DFT results

## CdCrF6 in No. 148
r2SCAN+U results
mean Cd Bader volume: 14.3 Å3
mean Cr Bader volume: 6.3 Å3
mean F Bader volume: 14.3 Å3

## CaNiCu4 in No. 187
r²SCAN results
elastic stiffness constant C11: 166 GPa
elastic stiffness constant C12: 74.9 GPa
elastic stiffness constant C13: 81.5 GPa
elastic stiffness constant C33: 220 GPa
elastic stiffness constant C44: 54.8 GPa

## Li2PtAl in F-43m
r²SCAN results
Pt 5d partial density of states at the Fermi level per eV per Pt atom: 0.26
Al 3p partial density of states at the Fermi level per eV per Al atom: 0.72

## V(PO4)F in No. 2
r2SCAN+U results
mean atoms-in-molecules (AIM) charge on V: 2.34 e
mean atoms-in-molecules (AIM) charge on P: 3.90 e
mean atoms-in-molecules (AIM) charge on O: -1.42 e
mean atoms-in-molecules (AIM) charge on F: -0.57 e

## Li4Sr2PbGe in Pmm2
r²SCAN results
cell volume per atom: 25.0 Å³ per atom

## KCuPaSe4 in No. 11
r2SCAN+rVV10 results
occupation n_3p per K atom: 6.0
potassium 3p band centre (filled states only, Fermi level at zero): -14.08 eV
occupation n_3d per Cu atom: 9.6
copper 3d band centre (filled states only, Fermi level at zero): -2.82 eV
occupation n_6d per Pa atom: 2.8
occupation n_5f per Pa atom: 1.7

## PdCu3Zn in No. 12
r²SCAN results
volume-normalised absorption cross-section of a small spherical particle in water over 400–700 nm: 26 μm²/μm³
volume-normalised absorption cross-section of a small spherical particle in water over 700–1350 nm: 2.8 μm²/μm³

## KGe2VCl8 in No. 2
r2SCAN+U+rVV10 results
electron band mass: 9.50 mₑ

## Rh10As4P in No. 166
r²SCAN results
average interband contribution to Im(ε) in the 800–2500 nm range: 15

## La4RhPt3 in No. 25
r²SCAN results
(ρλ)_max (worst transport axis): 21.9 ×10⁻¹⁶ Ω m²

## NaCoMnSe3 in P21/m
r²SCAN results
nearest-neighbour Co–Se distance: 2.38 Å
nearest-neighbour Mn–Se distance: 2.51 Å
nearest-neighbour Na–Se distance: 2.99 Å

## GdPaRu2 in No. 123
r²SCAN results
cell volume per atom: 20.4 Å³ per atom

## Rb2CuFe(CN)6 in I4/mmm
HSE06 results
size of the largest magnetic moment inside any copper atomic sphere: 0.79 μ_B

## Li3AuSe2 in No. 72
r²SCAN results
enthalpy of formation: -1.09 eV atom⁻¹

## BaAcPd2P2 in P-3m1
r²SCAN results
unscreened intraband plasma energy: 3.49 eV
unscreened plasma energy (minimum over polarisation directions): 0.60 eV
lowest plasmon energy: 12.39 eV
opaque-surface solar absorptance α_sol: 57 %
T_lum (film thickness 10 nm): 40 %
width of the hyperbolic frequency range: 0.27 eV

## MgSbS2I in No. 12
r2SCAN+SOC results
energy separation of the spin-split valence bands: 0.00 meV
α (VB spin splitting): 0.00 eV Å
spin splitting Δ_CB: 0.00 meV
CB spin-splitting coefficient α: 0.00 eV Å

## Sr3AsBrCl2 in No. 123
r2SCAN+rVV10 shifted to the HSE06 gap results
calculated E_onset − E_g: 0.09 eV
photon energy at which the direct absorption coefficient reaches 10 μm⁻¹: 2.80 eV
coefficient of direct absorption for 589 nm light: 0.00 per μm
limiting efficiency of a 0.5-micrometre-thick solar cell based on the direct absorption spectrum: 15.1 %

## Sc6Sn2P in No. 189
r²SCAN results
DOS(E_F): 0.85 per eV per atom

## KCd2Zn2As2P in No. 166
r²SCAN results
magnitude of C_Q(As): 15.0 MHz
highest As NQR frequency: 7.51 MHz
P-site V_zz: -1.10 ×10²¹ V/m²
η of the EFG at P: 0.00

## KHgCrCl6 in No. 163
r2SCAN+U+rVV10 results
mean atoms-in-molecules (AIM) charge on K: 0.87 e
mean atoms-in-molecules (AIM) charge on Hg: 0.97 e
mean atoms-in-molecules (AIM) charge on Cr: 1.68 e
mean atoms-in-molecules (AIM) charge on Cl: -0.59 e

## TlCl3 in C2/m
r2SCAN+rVV10 results
in-plane electron effective mass: 0.62 mₑ
density of states effective mass for electrons: 0.55 mₑ
N_c at 300 K: 1e+19 cm⁻³
energy separation to the next conduction band: 0.56 eV
effective mass (holes): 3.2 mₑ
in-plane hole effective mass: 4.7 mₑ

## CeAg3Br2Cl6 in No. 12
r2SCAN+rVV10 results
mean atoms-in-molecules (AIM) charge on Ag: 0.67 e
mean atoms-in-molecules (AIM) charge on Ce: 2.19 e
mean atoms-in-molecules (AIM) charge on Br: -0.39 e
mean atoms-in-molecules (AIM) charge on Cl: -0.57 e

## Ti7Te12 in P-1
r2SCAN+rVV10 results
net magnetic moment μ: 0.00 μB/atom

## Tl2PaCl6 in No. 14
r2SCAN+rVV10 results
Tl-site V_zz: -3.19 ×10²¹ V/m²
η of the EFG at Tl: 0.74